Simulation summary

montroydite (HgO) (space group Pnma), +2% isotropic strain within the (001) plane by HSE06+D3 (remark: without LO-TO splitting) -> highest phonon wavenumber at q = 0 (without LO–TO splitting) 628 cm-1
LaFClI (space group R3m) by HSE06+D3(BJ) (remark: without LO-TO splitting) -> highest phonon wavenumber at q = 0 (without LO–TO splitting) 313 cm-1
PtPd (space group P-6m2) by PBEsol (remark: without LO-TO splitting) -> highest phonon wavenumber at q = 0 (without LO–TO splitting) 208 cm-1
Mg2AgGaTe4 (space group I-42m), +4.5% uniaxial strain along [001], other dimensions held by HISS (remark: without LO-TO splitting) -> highest phonon wavenumber at q = 0 (without LO–TO splitting) 252 cm-1
BaLaN4 (space group C2) by PBEsol (remark: without LO-TO splitting) -> highest phonon wavenumber at q = 0 (without LO–TO splitting) 1468 cm-1
CsLaSTe (space group R3m) by PBEsol (remark: without LO-TO splitting) -> highest phonon wavenumber at q = 0 (without LO–TO splitting) 198 cm-1
ordered InP0.5As0.25Sb0.25 (space group P-4m2) by PBEsol (remark: without LO-TO splitting) -> highest phonon wavenumber at q = 0 (without LO–TO splitting) 302 cm-1
ordered Ba0.5Sr0.5AgP (space group P-3m1) by HSE06 (remark: without LO-TO splitting) -> highest phonon wavenumber at q = 0 (without LO–TO splitting) 231 cm-1
Ta2TiSi3C6 (space group P3m1) by r²SCAN (remark: without LO-TO splitting) -> highest phonon wavenumber at q = 0 (without LO–TO splitting) 786 cm-1
CsK2Br3 (space group P-3m1) by r²SCAN (remark: without LO-TO splitting) -> highest phonon wavenumber at q = 0 (without LO–TO splitting) 143 cm-1
Au3Cu (space group Pm-3m), -4.5% uniaxial strain along [111], other dimensions held by EAM (force field) (remark: without LO-TO splitting) -> highest phonon wavenumber at q = 0 (without LO–TO splitting) 207 cm-1
CdHg3ZnTe5 (space group R3m) by Stillinger-Weber (force field) (remark: without LO-TO splitting) -> highest phonon wavenumber at q = 0 (without LO–TO splitting) 261 cm-1